We ran r²SCAN on an O atom (bonded to 1 In, 1 Ga and 2 Zn; 2.94 Å from the defect) at interstitial H (charge -1; as a hydroxyl; nearest metals Zn at 2.6 Å, Zn at 2.7 Å, In at 2.7 Å, Ga at 3.1 Å and Ga at 3.3 Å) in amorphous InGaZnO4 (remark: such values missed their lab check; a learned potential made the glass; metals trap two of the electrons, and in HSE06 such forms are almost never as stable as charge +1; includes a lasting rearrangement of the glass) and found that its nuclear quadrupole coupling constant C_Q of ¹⁷O is 2.11 MHz and its η (EFG) is 0.68.